DFT results

compound, symmetry, case, method, result
AuAgNi2W2, "Imma, orthorhombic", on the lattice of W2Pt2AgAu, DFT-r2SCAN, mean nearest-neighbor separation 2.665 angstrom; mean Ni-site bond distance (CN = 12) 2.751 angstrom
Cu2HgGeSeS2Te, Cm, on the lattice of Cu2HgSiSeS2Te, DFT-r2SCAN, mean nearest-neighbor separation 2.365 angstrom; mean Ge-site bond distance (CN = 4) 2.368 angstrom
Fe4CoZn5, P4/mmm, on the lattice of Fe4CoAl5, DFT-PBEsol, mean nearest-neighbor separation 2.452 angstrom; mean Zn-site bond distance (CN = 8) 2.460 angstrom
scheelite zirconium germanate, -, +4.5% shear strain between [100] and [001], DFT-HSE06, mean nearest-neighbor separation 1.827 angstrom; shortest O–X distance (X in the first shell) 1.766 angstrom; largest O–ligand distance in the first coordination shell 1.769 angstrom
Ta3SBr7, "Cm, monoclinic", "+3% uniaxial strain along [010], other dimensions held", r2SCAN+D3(BJ), mean nearest-neighbor separation 2.560 angstrom; shortest Ta–X distance (X in the first shell) 2.393 angstrom; largest Ta–ligand distance in the first coordination shell 2.890 angstrom
Zr5B4, "R-3m, rhombohedral", on the lattice of Zr5C4, DFT-r2SCAN, mean nearest-neighbor separation 2.350 angstrom; mean B-site bond distance (CN = 6) 2.376 angstrom
RhCaO6Br, "P312, trigonal", on the lattice of SrRhO6Br, DFT-r2SCAN, mean nearest-neighbor separation 1.970 angstrom; mean Ca-site bond distance (CN = 6) 2.474 angstrom
Sn4Fe, "P4/mcc, tetragonal", "+1.5% biaxial strain in the (001) plane, other dimensions held", DFT-PBEsol, mean nearest-neighbor separation 2.682 angstrom; shortest Sn–X distance (X in the first shell) 2.682 angstrom; largest Sn–ligand distance in the first coordination shell 2.682 angstrom
AgHf, "P4/nmm, tetragonal", +0.75% shear strain between [100] and [001], DFT-r2SCAN, mean nearest-neighbor separation 2.869 angstrom; shortest Ag–X distance (X in the first shell) 2.845 angstrom; largest Ag–ligand distance in the first coordination shell 3.465 angstrom
In6S4Se2Te3, "Cm, monoclinic", on the lattice of Sb6S4Se2Te3, rev-vdW-DF2, mean nearest-neighbor separation 2.655 angstrom; mean In-site bond distance (CN = 6) 2.885 angstrom
ReMnB8, "P2/m, monoclinic", on the lattice of MnFeB8, DFT-r2SCAN, mean nearest-neighbor separation 1.748 angstrom; mean Re-site bond distance (CN = 12) 2.187 angstrom
MnMgO2, "P21/m, monoclinic", +1.5% shear strain between [100] and [010], DFT-r2SCAN, mean nearest-neighbor separation 2.117 angstrom; shortest Mg–X distance (X in the first shell) 2.095 angstrom; largest Mg–ligand distance in the first coordination shell 2.158 angstrom